## gas-phase electron-impact dissociative ionization Cu(PH3) + e⁻ → PH3⁺ + Cu + 2e⁻
ωB97M-V//ωB97X-D3(BJ) results
remark: not checked against measurements
thermochemical threshold at 0 K: 10.26 eV